DFT results

PBEsol run on RbVBr3, slab model of the (10-10) surface, about 13 Å thick, with cesium in place of the outermost rubidium finished: ⟨d_NN⟩ = 2.794 angstrom, out-of-plane distance between the outermost atoms = 10.48 angstrom, substituent–host nearest-neighbor distance in the film = 3.521 angstrom